According to r2SCAN+rVV10, a full inhibitor layer of isopropanol (bound by iPrOH → C3H7O* + ½ H2) on bare TiN(100) (1.78 nm² cell, 5.0 molecules per nm²) (remark: its electronic state is in doubt) has a diameter of the widest opening once the most weakly held molecule is removed of 2.5 Å, a fraction of the surface covered by the molecules' van der Waals spheres of 0.98, a diameter of the widest opening of 0.6 Å and a mean height of the molecules' top atoms above the surface of 5.1 Å.
At the r2SCAN+rVV10 level, a full inhibitor layer of (dimethylamino)dimethyl(3,3,3-trifluoropropyl)silane (bound by SiMe2(C2H4CF3)(NMe2) + H* → SiC5H10F3* + C2H7N) on OH-terminated amorphous SiO₂ (4.1 OH nm⁻²) (supercell area 1.45 nm², surface density 2.1 molecules per nm²) (remark: one patch of a glass that a learned potential made; the slab has a lower form) shows a diameter of the widest opening once the most weakly held molecule is removed of 5.6 Å, a fraction of the surface covered by the molecules' van der Waals spheres of 0.83, a diameter of the widest opening of 3.3 Å and a mean height of the molecules' top atoms above the surface of 4.1 Å.
According to r2SCAN+rVV10, a full inhibitor layer of trichloro(propyl)silane (bound by Si(nPr)Cl3 + H* → SiC3H7Cl2* + HCl) on OH-terminated amorphous HfO₂ (6.7 OH nm⁻²) (supercell area 1.19 nm², surface density 2.5 molecules per nm²) (remark: one patch of a glass that a learned potential made) has a diameter of the widest opening once the most weakly held molecule is removed of 5.2 Å, a fraction of the surface covered by the molecules' van der Waals spheres of 0.82, a diameter of the widest opening of 2.7 Å and a mean height of the molecules' top atoms above the surface of 4.2 Å.
According to r2SCAN+rVV10, a full inhibitor layer of butylphosphonic acid (bound by BuPO3H2 → PC4H10O3* + ½ H2) on Co(0001) (clean surface) (supercell area 1.47 nm², surface density 5.4 molecules per nm²) has a diameter of the widest opening once the most weakly held molecule is removed of 1.6 Å, a fraction of the surface covered by the molecules' van der Waals spheres of 1, a diameter of the widest opening of 0.0 Å and a mean height of the molecules' top atoms above the surface of 8.7 Å.
According to r2SCAN+rVV10, a full inhibitor layer of aniline (bound by aniline → C6H6N* + ½ H2) on bare Ru(0001) (1.57 nm² cell, 1.9 molecules per nm²) has a diameter of the widest opening once the most weakly held molecule is removed of 6.8 Å, a fraction of the surface covered by the molecules' van der Waals spheres of 0.74, a diameter of the widest opening of 3.6 Å and a mean height of the molecules' top atoms above the surface of 2.6 Å.
At the r2SCAN+rVV10 level, a full inhibitor layer of butanoic acid (bound by nPrCOOH → C4H7O* + O* + ½ H2) on W(110) (clean surface) (supercell area 1.48 nm², surface density 4.0 molecules per nm²) (remark: the first product reacted further) shows a diameter of the widest opening once the most weakly held molecule is removed of 3.6 Å, a fraction of the surface covered by the molecules' van der Waals spheres of 0.94, a diameter of the widest opening of 1.8 Å and a mean height of the molecules' top atoms above the surface of 5.9 Å.
According to r2SCAN+rVV10, a full inhibitor layer of pyrrole (bound by pyrrole → C4H4N* + ½ H2) on bare Cu(111) (1.48 nm² cell, 4.0 molecules per nm²) (remark: the full layer is unfavourable at 200 °C and 100 Pa) has a diameter of the widest opening once the most weakly held molecule is removed of 2.8 Å, a fraction of the surface covered by the molecules' van der Waals spheres of 0.91, a diameter of the widest opening of 2.5 Å and a mean height of the molecules' top atoms above the surface of 3.9 Å.
According to r2SCAN+rVV10, a full inhibitor layer of butanethiol (bound by BuSH + OH* → C4H9S* + H2O) on Cu2O(100) with 5.6 bridging OH per nm² (a model of copper's native oxide) (1.43 nm² cell, 5.6 molecules per nm²) has a diameter of the widest opening once the most weakly held molecule is removed of 1.2 Å, a fraction of the surface covered by the molecules' van der Waals spheres of 1, a diameter of the widest opening of 0.0 Å and a mean height of the molecules' top atoms above the surface of 5.9 Å.
According to r2SCAN+rVV10, a full inhibitor layer of butanoic acid (bound by nPrCOOH + NH2* → C4H7O2* + NH3) on amorphous Si₃N₄ film surface with NH₂ and NH site densities of 4.3 and 4.3 nm⁻², respectively (supercell area 1.16 nm², surface density 4.3 molecules per nm²) (remark: one patch of a glass that a learned potential made; the slab has a lower form) has a diameter of the widest opening once the most weakly held molecule is removed of 3.1 Å, a fraction of the surface covered by the molecules' van der Waals spheres of 0.94, a diameter of the widest opening of 1.7 Å and a mean height of the molecules' top atoms above the surface of 4.5 Å.
At the r2SCAN+rVV10 level, a full inhibitor layer of aniline (bound by aniline → C6H6N* + H*) on bare amorphous Al2O3 (1.11 nm² cell, 2.7 molecules per nm²) (remark: one patch of a glass that a learned potential made) shows a diameter of the widest opening once the most weakly held molecule is removed of 6.0 Å, a fraction of the surface covered by the molecules' van der Waals spheres of 0.68, a diameter of the widest opening of 4.4 Å and a mean height of the molecules' top atoms above the surface of 5.5 Å.
At the r2SCAN+rVV10 level, a full inhibitor layer of aniline (bound by aniline + OH* → C6H6N* + H2O) on hydroxylated m-ZrO₂(1̄11) surface (4.5 bridging OH/nm²) (supercell area 1.33 nm², surface density 2.3 molecules per nm²) shows a diameter of the widest opening once the most weakly held molecule is removed of 6.3 Å, a fraction of the surface covered by the molecules' van der Waals spheres of 0.75, a diameter of the widest opening of 3.0 Å and a mean height of the molecules' top atoms above the surface of 3.4 Å.
According to r2SCAN+rVV10, a full inhibitor layer of benzoic acid (bound by PhCOOH → C7H5O2* + ½ H2) on Mo(110) (clean surface) (supercell area 1.54 nm², surface density 2.0 molecules per nm²) has a diameter of the widest opening once the most weakly held molecule is removed of 7.2 Å, a fraction of the surface covered by the molecules' van der Waals spheres of 0.86, a diameter of the widest opening of 2.1 Å and a mean height of the molecules' top atoms above the surface of 2.8 Å.
According to r2SCAN+rVV10, a full inhibitor layer of 3-hexyne (bound by hexyne → C6H9* + H*) on clean C54-TiSi₂(001) (supercell area 1.57 nm², surface density 2.6 molecules per nm²) (remark: the slab has a lower form) has a diameter of the widest opening once the most weakly held molecule is removed of 4.8 Å, a fraction of the surface covered by the molecules' van der Waals spheres of 0.89, a diameter of the widest opening of 1.8 Å and a mean height of the molecules' top atoms above the surface of 4.3 Å.
At the r2SCAN+rVV10 level, a full inhibitor layer of bis(dimethylamino)dimethylsilane (bound by SiMe2(NMe2)2 + 2 H* → SiC4H13N* + C2H7N) on a-WO₃ with 4.1 OH/nm² (W native oxide model) (supercell area 1.46 nm², surface density 2.0 molecules per nm²) (remark: one patch of a glass that a learned potential made; the first product reacted further) shows a diameter of the widest opening once the most weakly held molecule is removed of 6.4 Å, a fraction of the surface covered by the molecules' van der Waals spheres of 0.79, a diameter of the widest opening of 2.8 Å and a mean height of the molecules' top atoms above the surface of 3.1 Å.
According to r2SCAN+rVV10, a full inhibitor layer of aniline (bound by aniline + OH* → C6H6N* + H2O) on native oxide of Co metal (wurtzite CoO(0001) model, 5.7 bridging OH groups per nm²) (supercell area 1.40 nm², surface density 3.6 molecules per nm²) (remark: the layer with a gap isn't in its best packing) has a diameter of the widest opening once the most weakly held molecule is removed of 2.8 Å.
At the r2SCAN+rVV10 level, a full inhibitor layer of ethanol (bound by EtOH + OH* → C2H5O* + H2O) on OH-terminated amorphous Ta₂O₅ (4.7 OH nm⁻²) (supercell area 1.27 nm², surface density 4.7 molecules per nm²) (remark: one patch of a glass that a learned potential made; the slab has a lower form) shows a diameter of the widest opening once the most weakly held molecule is removed of 3.1 Å, a fraction of the surface covered by the molecules' van der Waals spheres of 0.81, a diameter of the widest opening of 2.3 Å and a mean height of the molecules' top atoms above the surface of 1.7 Å.
According to r2SCAN+rVV10, a full inhibitor layer of pyridine (bound by pyridine → C5H4N* + ½ H2) on Pt(111) (clean surface) (supercell area 1.67 nm², surface density 4.2 molecules per nm²) has a diameter of the widest opening once the most weakly held molecule is removed of 3.1 Å, a fraction of the surface covered by the molecules' van der Waals spheres of 0.87, a diameter of the widest opening of 1.8 Å and a mean height of the molecules' top atoms above the surface of 5.3 Å.
According to r2SCAN+rVV10, a full inhibitor layer of butanethiol (bound by BuSH + NH2* → C4H9S* + NH3) on Si(100)(2×1) saturated with one NH₂/H pair per dimer (all NH₂ on one side of the row) (supercell area 1.18 nm², surface density 3.4 molecules per nm²) (remark: this layer may not form) has a diameter of the widest opening once the most weakly held molecule is removed of 3.3 Å, a fraction of the surface covered by the molecules' van der Waals spheres of 0.92, a diameter of the widest opening of 0.7 Å and a mean height of the molecules' top atoms above the surface of 4.2 Å.